When AuKSe in #63 is calculated with r2SCAN+rVV10, the modulus of rigidity is 9 GPa and the tensile modulus is 24 GPa. We ran r2SCAN+rVV10, harmonic on Ag4Y3Ge4 in #71 and found that its r2SCAN-calculated lowest optical vibrational frequency at Γ (minus sign for imaginary modes) is 27 1/cm, its highest zone-centre mode frequency from r²SCAN, neglecting LO–TO splitting is 222 1/cm, its lowest cell-doubling phonon frequency (r2SCAN, negative if imaginary) is 16 1/cm, its r2SCAN most negative phonon frequency (0 if no imaginary modes) is 0 1/cm, its highest r2SCAN phonon frequency is 232 1/cm and its mean vibrational frequency from the r²SCAN functional is 134 1/cm. We ran DFT-r2SCAN on Rh7B3 in P63mc and found that its ρ(300 K) for 8 nm × 8 nm wire (r2SCAN, SOC-corrected where applicable) is 116.8 micro-ohm cm, its electron Drude lifetime τ_D at T = 300 K from r2SCAN, with spin–orbit correction if any is 7.4 fs, its phonon-limited resistivity at 77 K from the Ziman formula (r2SCAN, including any spin-orbit correction) is 17.96 micro-ohm cm, its unscreened plasma frequency (r2SCAN, spin-orbit corrected where applicable) is 2.45 eV, its (1/ρ)(dρ/dT) of the phonon-limited resistivity at 300 K in r2SCAN with any SOC correction is 0.366 % per K and its ratio of worst-direction to best-direction resistivity in r2SCAN, after any SOC correction is 1.07. We ran DFT-r2SCAN on YPdSn in Pnma and found that its bulk elastic modulus is 100 GPa. We ran TASK on defect chalcopyrite Ga2CdSe4 and found that its computed difference between the minimum direct gap and the fundamental gap with the TASK functional is 0.00 eV. When Cd2SrP2 in #164 is calculated with r2SCAN with independent particles and HSE06's gap, where absorption reaches 1 per μm, the photon energy at α = 1 × 10⁴ cm⁻¹ is 1.56 eV. When InRhSc2 in #123 is calculated with r2SCAN with spin-orbit coupling, the r2SCAN momentum separation of the Weyl points (WPs) lying closest to E_F is 0.00 Å⁻¹. We ran DFT-r2SCAN on the (100) surface of Ni2SrP4 in #70 (no spin) and found that its surface energy γ is 0.9 J/m². When the (110) surface of HfOS in #198 is calculated with DFT-r2SCAN, the surface energy γ is 1.0 J/m². When Fe12As5 in #155 is calculated with r2SCAN+rVV10, for the best-conducting or the mean polarisation (remark: above a zero of ε1 at 0.11 eV that is too damped to count), the energy of the lowest-lying plasmon mode for the most conducting or the mean polarization is 20.19 eV. We ran DFT-r2SCAN on the (11-20) surface of wurtzite InN in P63mc and found that its surface energy γ is 1.5 J/m². When IrAg6F12 in #148 is calculated with DFT-r2SCAN (remark: the magnetic order is undecided), the largest site-resolved magnetic moment is 0.50 μB, the magnetization is 0.12 T and the Fermi-level spin polarization magnitude is 100 %. We ran r2SCAN+U on VCe3O6 in #14 and found that its E_form is -3.4 eV/atom. When CuZnGaSe3 in Cm is calculated with DFT-HSE06, the computed VBM–CBM gap is 1.2 eV. We ran r2SCAN's bands fitted to HSE06's (with spin-orbit coupling) on MgZnS2 in P-4m2 and found that its bandgap of the input band structure (HSE06 with SOC) is 3.83 eV. We ran r2SCAN, quasi-harmonic to first order on pyrochlore Hf2La2O7 and found that its α_V/3 at 300 K (r2SCAN) is 9.0 ppm/°C, its r²SCAN mean coefficient of linear thermal expansion (CLTE) between 300 and 1000 K is 10.0 ppm/°C, its average Grüneisen parameter at 300 K (r2SCAN) is 1.97 and its α_V B_T (300 K, r²SCAN) is 4.65 MPa/K. In experiments on Hf2La2O7 (Fd-3m), the linear thermal expansion coefficient is 8.76 10⁻⁶/K. We ran AMSET without the carriers' screening of phonons (r2SCAN's bands fitted to HSE06's, with spin-orbit coupling) on GaIn7P8 in #216 and found that its relative contribution of polar optical phonons to electron scattering in the pure crystal at 900 K is 95 %, its AMSET n-type PF_best/PF_worst at 900 K and the optimal doping for the best axis is 1.0, its maximum n-type power factor along the best axis at 900 K (AMSET) is 9.5 μW/(cm K²), its electron conductivity σ_n at 900 K (10¹⁹ electrons/cm³, AMSET) is 315 S/cm and its electron mobility at n = 10¹⁹ cm⁻³ and 900 K (AMSET) is 197 cm² V⁻¹ s⁻¹. We ran r2SCANh on CuPbTlAs2S5 in #2 (no spin) and found that its computed VBM–CBM gap is 2.1 eV. When Sc2TaC2 in P-3m1 is calculated with r2SCAN, from the elastic constants, the polycrystalline longitudinal sound velocity is 6.15 km/s, the polycrystalline transverse sound velocity is 3.60 km/s and the elastic Debye temperature is 473 K. When Cd2MgO3 in #36 is calculated with HSEsol, the computed minimum direct band gap is 2.20 eV, the density is 5.79 g cm⁻³ and the formation energy ΔE_cp relative to the most competing phases is 73 meV atom⁻¹. When CaV4O6 in C2/c is calculated with r2SCAN+U, the bulk elastic modulus is 177 GPa. When CaGa2Se4 in I-4 is calculated with r2SCAN+rVV10, the computed VBM–CBM gap is 2.7 eV. We ran r2SCAN+rVV10 on ScTe2 in #71 (remark: without scattering by electrons; metallic, and in good metals electrons carry most of the heat; the lattice part leaves out scattering by electrons, so may be too high) and found that its electronic part of the thermal conductivity (WF law, r2SCAN, 300 K) is 18.00 W/mK, its r2SCAN phonon thermal conductivity in the a direction at 300 K from Boltzmann transport theory is 3.19 W/mK, its component of the lattice thermal conductivity tensor along b at 300 K (DFT-r2SCAN, BTE) is 2.51 W/mK, its lattice thermal conductivity κ_L in the c direction at 300 K from the phonon BTE with the r2SCAN functional is 2.54 W/mK, its isotopically pure average lattice thermal conductivity at 300 K (r2SCAN, BTE) is 2.78 W/mK and its κ_L along the highest-κ direction at 300 K (r2SCAN, BTE) is 3.19 W/mK. When V2TiO4 in #227 is calculated with HSE06, on the structure from r2SCAN+U, of the electrons alone, at long wavelengths, the index of refraction (n) is 2.441 and the birefringence δ is 0.000. We ran DFT-r2SCAN on Pb3HgHo2 in #65 and found that its volume is 27 Å³/atom. We ran MPB, on r2SCAN on Zn2Ge3O8 in #212 (gap: own) and found that its shortest anomalous-dispersion wavelength λ_min of a waveguide is 698 nm. When Cu3Pd4 in #12 (start: r²SCAN) is calculated with G0W0@r2SCAN, the hot-electron lifetime at 2 eV (G0W0) is 9.2 fs, the G0W0 electron inelastic mean free path at 2 eV is 11.0 nm, the G0W0 quasiparticle lifetime of holes 2 eV below the Fermi level is 2.1 fs, the hole IMFP at 2 eV (G0W0) is 0.4 nm and the G0W0 electron inelastic mean free path at 5 eV is 2.9 nm. We ran r2SCAN0 on yavapaiite-type BaGeP2O8 and found that its net spin moment is 0.0 μ_B/atom. We ran r2SCAN+rVV10 on La3Sn in Pm-3m and found that its density is 7.07 g cm⁻³, its formation energy ΔE_cp relative to the most competing phases is -11 meV atom⁻¹, its atomisation energy per atom is 4.62 eV/atom and its D(E_F) is 1.26 per eV per atom. We ran PBEsol, with HSE06's band energies on CaIr2P2 in P3221 and found that its n-type Seebeck coefficient magnitude predicted by that model for 10¹⁸ carriers/cm³ is 510 μV K⁻¹, its electron density-of-states effective mass (HSE06) is 1.91 m_e, its absolute value of the Seebeck coefficient S at p = 10¹⁸ cm⁻³ (p-type, same model) is 530 μV K⁻¹ and its hole DOS effective mass from the HSE06 band structure is 2.06 m_e. We ran DFT-r2SCAN on Ni2Co15Ho2 in #166 and found that its modulus of rigidity is 56 GPa and its tensile modulus is 150 GPa. When the (0001) surface of BiSb2Te4 in #166 is calculated with r2SCAN+rVV10, the surface energy γ is 0.2 J/m².